Simulation summary

compound & symmetry & theory & result & experimental value \\
\hline
CaInPuBr6 & P-31c & r²SCAN+rVV10 shifted to the HSE06 gap & n$_o$(589 nm) 1.92; n$_c$(589 nm) 1.89 & - \\
La$_2$Cu$_2$O$_2$TeS & No. 99 & r²SCAN shifted to the HSE06 gap & n$_o$(589 nm) 2.89; n$_c$(589 nm) 2.75 & - \\
Hg3H2As2O8 & C2/c & r²SCAN+rVV10 shifted to the HSE06 gap & refractive index n along [100] at λ = 589 nm 1.98; index of refraction for b-polarized light (589 nm) 2.02; RI (λ = 589 nm, ⊥ ab plane) 2.33 & - \\
LiLa$_3$B$_2$O$_8$ & No. 164 & r²SCAN shifted to the HSE06 gap & n$_o$(589 nm) 2.01; n$_c$(589 nm) 2.08 & - \\
C$_{26}$H$_{24}$CdF$_2$N$_8$O$_{10}$ & No. 2 & r²SCAN+rVV10 shifted to the HSE06 gap & refractive index n at 24° from [100] (λ = 589 nm) 1.53; refractive index n for 589 nm light polarised nearly perpendicular to (010) 1.87; principal index of refraction at λ = 589 nm with vibration direction 23° from c 1.94 & - \\
CuMg$_4$Al$_9$Si$_9$O$_{36}$ & No. 3 & r²SCAN shifted to the HSE06 gap & index of refraction for b-polarized light (589 nm) 1.51; refractive index n at 20° from [100] (λ = 589 nm) 1.52; principal index of refraction at λ = 589 nm with vibration direction 49° from c 1.52 & - \\
C$_{24}$H$_{22}$Cu$_2$I$_2$N$_4$ & No. 2 & r²SCAN+rVV10 shifted to the HSE06 gap & 589 nm index of refraction with vibration direction approximately normal to (100) 1.77; n(589 nm) at 54° from the b axis 1.92; principal index of refraction at λ = 589 nm with vibration direction 31° from c 2.06 & - \\
Ba2OAtF & C2/m & r²SCAN+rVV10 shifted to the HSE06 gap & principal index of refraction at λ = 589 nm with vibration direction 25° from c 1.93; refractive index n at 54° from [100] (λ = 589 nm) 1.97; index of refraction for b-polarized light (589 nm) 1.98 & - \\
Sr$_3$Cu$_2$Cd$_2$P$_4$ & No. 164 & r²SCAN shifted to the HSE06 gap & n$_o$(589 nm) 3.88; n$_c$(589 nm) 3.56 & - \\
Mg2MnO4 & Cmmm & r²SCAN+U shifted to the HSE06 gap & refractive index n along [100] at λ = 589 nm 1.98; index of refraction for b-polarized light (589 nm) 2.07; n$_c$(589 nm) 2.22 & - \\
NiU$_2$O$_6$ & No. 150 & r²SCAN+U shifted to the HSE06 gap & n$_o$(589 nm) 2.23; n$_c$(589 nm) 2.24 & - \\
Rb$_3$La$_3$PaS$_8$ & No. 166 & r²SCAN+rVV10 shifted to the HSE06 gap & n$_o$(589 nm) 2.18; n$_c$(589 nm) 1.98 & - \\
K2CaMnCl6 & R-3 & r²SCAN+U+rVV10 shifted to the HSE06 gap & n$_o$(589 nm) 1.70; n$_c$(589 nm) 1.68 & - \\
Na$_3$Sc$_3$VO$_8$ & No. 166 & r²SCAN+U shifted to the HSE06 gap & n$_o$(589 nm) 1.98; n$_c$(589 nm) 1.81 & - \\
Na$_2$AgNdI$_6$ & No. 146 & r²SCAN+rVV10 shifted to the HSE06 gap & n$_o$(589 nm) 2.10; n$_c$(589 nm) 2.01 & - \\
Na$_2$TaNbN$_4$ & No. 10 & r²SCAN shifted to the HSE06 gap & RI (λ = 589 nm, ⊥ ab plane) 2.55; index of refraction for b-polarized light (589 nm) 3.59; refractive index n along [100] at λ = 589 nm 3.60 & - \\
La$_3$Ti$_3$O$_8$Se$_2$ & No. 11 & r²SCAN+U shifted to the HSE06 gap & principal index of refraction at λ = 589 nm with vibration direction 55° from c 2.36; n(589 nm) at 20° from the b axis 2.52; refractive index n at 31° from [100] (λ = 589 nm) 2.99 & - \\
DyK$_3$Pm$_2$Te$_6$ & C2/m & r²SCAN+rVV10 shifted to the HSE06 gap & RI (λ = 589 nm, ⊥ ab plane) 2.60; index of refraction for b-polarized light (589 nm) 2.94; refractive index n along [100] at λ = 589 nm 2.94 & - \\
AuV$_2$O$_6$ & No. 72 & r²SCAN+U shifted to the HSE06 gap & refractive index n along [100] at λ = 589 nm 2.39; index of refraction for b-polarized light (589 nm) 2.66; n$_c$(589 nm) 0.80 & - \\
TlPdInF$_6$ & No. 5 & r²SCAN shifted to the HSE06 gap & principal index of refraction at λ = 589 nm with vibration direction 40° from c 1.56; refractive index n at 45° from [100] (λ = 589 nm) 1.64; index of refraction for b-polarized light (589 nm) 1.64 & - \\
IrSiSe & No. 14 & r²SCAN shifted to the HSE06 gap & principal index of refraction at λ = 589 nm with vibration direction 10° from c 4.12; refractive index n at 12° from [100] (λ = 589 nm) 4.46; index of refraction for b-polarized light (589 nm) 4.59 & - \\
Cu$_6$Fe$_2$SnS$_8$ & No. 115 & r²SCAN shifted to the HSE06 gap & n$_o$(589 nm) 4.12; n$_c$(589 nm) 3.98 & - \\
zavaritskite (bismuth oxyfluoride) & - & r²SCAN shifted to the HSE06 gap & n$_o$(589 nm) 2.22; n$_c$(589 nm) 2.11 & refractive index 2.213 (zavaritskite, at 589 nm, in the basal plane), refractive index 2.213 (zavaritskite, at 589 nm) \\
PbHfV$_2$O$_8$ & No. 164 & r²SCAN shifted to the HSE06 gap & n$_o$(589 nm) 2.06; n$_c$(589 nm) 2.15 & - \\
BaGdFe$_2$O$_5$ & No. 51 & r²SCAN+U shifted to the HSE06 gap & refractive index n along [100] at λ = 589 nm 2.34; index of refraction for b-polarized light (589 nm) 2.30; n$_c$(589 nm) 2.26 & - \\
LiY4BiS8 & R3m & r²SCAN shifted to the HSE06 gap + SOC & n$_o$(589 nm) 2.57; n$_c$(589 nm) 2.62 & - \\
Tl$_2$MnSiS$_4$ & No. 15 & r²SCAN+rVV10 shifted to the HSE06 gap & refractive index n at 4° from [100] (λ = 589 nm) 2.56; n(589 nm) at 6° from the b axis 2.62; RI at 589 nm (close to the ab-plane normal) 2.64 & - \\
Li12UN6 & R-3 & r²SCAN shifted to the HSE06 gap & n$_o$(589 nm) 2.42; n$_c$(589 nm) 2.37 & - \\
lithium metathiogermanate (Li$_2$GeS$_3$) & No. 36 & r²SCAN shifted to the HSE06 gap & refractive index n along [100] at λ = 589 nm 2.21; index of refraction for b-polarized light (589 nm) 2.17; n$_c$(589 nm) 2.24 & - \\
thallium(I) oxalate (Tl$_2$C$_2$O$_4$) & No. 14 & r²SCAN shifted to the HSE06 gap & principal index of refraction at λ = 589 nm with vibration direction 26° from c 1.90; index of refraction for b-polarized light (589 nm) 2.02; refractive index n at 17° from [100] (λ = 589 nm) 2.17 & - \\
BaSr$_2$CdBr$_8$ & No. 10 & r²SCAN+rVV10 shifted to the HSE06 gap & principal index of refraction at λ = 589 nm with vibration direction 24° from c 1.81; refractive index n at 24° from [100] (λ = 589 nm) 1.81; index of refraction for b-polarized light (589 nm) 1.84 & - \\
RbYSnCl$_6$ & No. 149 & r²SCAN+rVV10 shifted to the HSE06 gap & n$_o$(589 nm) 1.85; n$_c$(589 nm) 1.78 & - \\